Simulation summary

At the HSE06 level, the (110) surface of VPd2Au2 (space group I4/mmm) (5.9 Å film) (remark: doubtful: it includes the strain energy of another functional's geometry) shows a surface energy γ of 1.4 J m-2.
According to r²SCAN, an ordered Zr<sub>0.5</sub>Ti<sub>0.5</sub>N(001) slab (space group I4<sub>1</sub>/amd) (4.4 Å film) has a surface energy γ of 1.5 J m-2.
At the r²SCAN level, the (100) surface plane of copper indium sulfide (CuInS<sub>2</sub>) (space group Pnma) (6.4 Å film) shows a surface energy γ of 0.4 J m-2.
At the HSE06 level, the (100) surface plane of iridium monoboride (IrB) (space group P4/nmm) (8.5 Å film) (remark: doubtful: it includes the strain energy of another functional's geometry) shows a surface energy γ of 2.6 J m-2.